Calculated properties

crystal & symmetry & system & theory & remark & result \\
\hline
IrPtSn₄ & P4/mmm & +1.6% biaxial strain in the (001) plane, other dimensions held & PET-OMat-S (machine-learned potential) & - & energy relative to the unstrained structure 7.310 meV/atom; average of the two in-plane principal stresses (tension taken as positive) 3.121 GPa \\
fluorite CaF₂ & - & +3.38% shear strain between [110] and [001] & AM05 & - & energy relative to the unstrained structure 1.579 meV/atom; tangential stress 1.121 GPa \\
InAlAsSb & Pmm2 & -3.6% biaxial strain in the (100) plane, other dimensions held & PBEsol & - & energy relative to the unstrained structure 33.56 meV/atom; average of the two in-plane principal stresses (tension taken as positive) -5.482 GPa \\
InGeSbSe₄ & R3m & +6.75% shear strain between [11-20] and [0001] & optB88-vdW & - & energy relative to the unstrained structure 6.572 meV/atom; tangential stress 1.148 GPa \\
SnTaNbO₆ & Cm & +1% biaxial strain in the (001) plane & LDA & - & energy relative to the unstrained structure 1.941 meV/atom; average of the two in-plane principal stresses (tension taken as positive) 2.240 GPa \\
delafossite AgAlO₂ & R3̄m & +2.4% biaxial strain in the (10-10) plane & r2SCAN+D4 & - & energy relative to the unstrained structure 16.42 meV/atom; average of the two in-plane principal stresses (tension taken as positive) 9.543 GPa \\
HfCu₂ & P6/mmm & +1.5% biaxial strain in the (0001) plane & r2SCAN+SOC & doubtful & energy relative to the unstrained structure 5.589 meV/atom \\
MgZn4Se3Te2 & R3m & -2% biaxial strain in the (0001) plane & r²SCAN & - & energy relative to the unstrained structure 7.150 meV/atom; average of the two in-plane principal stresses (tension taken as positive) -2.282 GPa \\
CdI2-type NiO₂ & - & +4.5% shear strain between [11-20] and [0001] & rVV10 & doubtful: it relaxed to a cell whose proportions differ from the given one's by over 8% & energy relative to the unstrained structure 0.754 meV/atom; tangential stress 0.533 GPa \\
InGa₂AlSb₂As₂ & Cm & -3% uniaxial strain along [001] & r²SCAN & - & energy relative to the unstrained structure 7.177 meV/atom; applied uniaxial stress (σ > 0 for tension) -2.782 GPa \\
LiY₂AuO₂Te₂ & P4̄m2 & +0.8% uniaxial strain along [100] & r²SCAN & - & energy relative to the unstrained structure 0.466 meV/atom; applied uniaxial stress (σ > 0 for tension) 0.939 GPa \\
Mg₂C₃ & Pnnm & -3.6% biaxial strain in the (001) plane & PET-OMat-S (machine-learned potential) & - & energy relative to the unstrained structure 19.58 meV/atom; average of the two in-plane principal stresses (tension taken as positive) -6.830 GPa \\
Sc₈Zr₂ZnHg & I4/mmm & +2% uniaxial strain along [110], other dimensions held & PET-OMAD-S (machine-learned potential) & - & energy relative to the unstrained structure 2.603 meV/atom; applied uniaxial stress (σ > 0 for tension) 1.842 GPa \\
NaYO₂ & P6₃/mmc & -1% uniaxial strain along [11-20] & r2SCAN+SOC & - & energy relative to the unstrained structure 0.925 meV/atom; applied uniaxial stress (σ > 0 for tension) -2.125 GPa \\
β-Al₂TiO₅ & Cmcm & -1% uniaxial strain along [001] & PBEsol & - & energy relative to the unstrained structure 0.774 meV/atom; applied uniaxial stress (σ > 0 for tension) -2.470 GPa \\
HgZn₃S₃Te & R3m & +0.8% uniaxial strain along [1-100] & r2SCANh+SOC & - & energy relative to the unstrained structure 0.249 meV/atom; applied uniaxial stress (σ > 0 for tension) 0.546 GPa \\
KNaPb2Br6 & R3 & +0.8% uniaxial strain along [1-100] & r²SCAN & - & energy relative to the unstrained structure 0.089 meV/atom; applied uniaxial stress (σ > 0 for tension) 0.100 GPa \\
MgPb₃SnS₅ & R3m & -3.6% uniaxial strain along [0001], other dimensions held & PBEsol & - & energy relative to the unstrained structure 9.449 meV/atom; applied uniaxial stress (σ > 0 for tension) -3.583 GPa \\
Cs2Li3At5 & C2/m & +1.2% biaxial strain in the (100) plane & optB88-vdW & - & energy relative to the unstrained structure 0.702 meV/atom; average of the two in-plane principal stresses (tension taken as positive) 0.205 GPa \\
Mg₂ZnO₃ & Immm & +3.6% shear strain between [010] and [100] & r²SCAN & - & energy relative to the unstrained structure 5.153 meV/atom; tangential stress 4.866 GPa \\
Ir₃Ga₂Al & P4/mmm & +1.5% biaxial strain in the (001) plane, other dimensions held & LDA & - & energy relative to the unstrained structure 10.36 meV/atom; average of the two in-plane principal stresses (tension taken as positive) 7.904 GPa \\
ZrMo2O8 & C2/c & -0.75% uniaxial strain along [001] & r²SCAN & - & energy relative to the unstrained structure 0.358 meV/atom; applied uniaxial stress (σ > 0 for tension) -1.161 GPa \\
ZnWO₄ & P2/c & +2.4% uniaxial strain along [001] & LDA & - & energy relative to the unstrained structure 4.059 meV/atom; applied uniaxial stress (σ > 0 for tension) 5.062 GPa \\
LaYRu₂Co₂B₄ & C222 & +1.5% uniaxial strain along [100], other dimensions held & CHGNet 0.3.0 (machine-learned potential) & - & energy relative to the unstrained structure 1.534 meV/atom; applied uniaxial stress (σ > 0 for tension) 2.333 GPa \\